Simulation summary

| compound | symmetry | functional | result |
|---|---|---|---|
| Ga5Sb2 | No. 166 | r²SCAN | vF (rms) 10.17 10⁵ m/s; unscreened plasma frequency along a 7.16 eV; ħω_p,b 7.16 eV; intraband plasma frequency for c-axis polarisation 6.89 eV |
| Fe2IrAg4Au5 | No. 123 | r²SCAN | volume 16 Å³ per atom |
| YRhTe | F-43m | r²SCAN | volume 23 Å³ per atom |
| ZnAu2O4 | No. 141 | G0W0 from r²SCAN (with r²SCAN's spin-orbit coupling added) | calculated minimum direct band gap (G0W0+SOC) 3.14 eV; smallest vertical gap minus band gap by single-shot GW including spin-orbit effects 0.50 eV |